Interstitial H next to interstitial N in 4H-SiC [P63mc] (4H polytype, charge 0, Cs symmetry, local vibrational mode: the highest of 8, mainly a stretch of C-H) was studied in DFT (r2SCAN), where its deuterium isotopic shift Δν in the harmonic approximation (D substituted for the defect H) equals -795.7 1/cm, its harmonic frequency ratio r = ω(H)/ω(D) for deuterium substitution of the defect's hydrogen equals 1.367 and its harmonic wavenumber shift on replacing ¹²C with ¹³C at a neighboring site 1.09 Å from the defect H atom equals -7.6 1/cm.